At the PBEsol level, ordered Ba2Sb0.5As0.5 [Cmcm, orthorhombic] shows a volume of 38.4 Å³/atom.

At the r²SCAN level, Cd5SSe2Te2 [R3m] shows a volume of 24.4 Å³/atom.

At the HSE06 level, SrAgBr6 [P-1, triclinic] shows a volume of 38.1 Å³/atom.

According to r2SCAN-L, Ca2GeSi [Amm2] has a volume of 23.8 Å³/atom.

According to PBEsol, Ga2AlPAs2 [I-4m2, tetragonal] (2 GPa) has a volume of 21.3 Å³/atom.

At the PBEsol level, AgCuCdSiSe4 [I-4, tetragonal] shows a volume of 23.3 Å³/atom.

At the optPBE-vdW level, Cd3HgZn2Se6 [Cm, monoclinic] shows a volume of 28.1 Å³/atom.

According to PET-OMAD-S (machine-learned potential), ordered Mg0.75Zn0.25O [C2/m, monoclinic] (+0.75% equibiaxial strain in (100)) has a volume of 9.6 Å³/atom.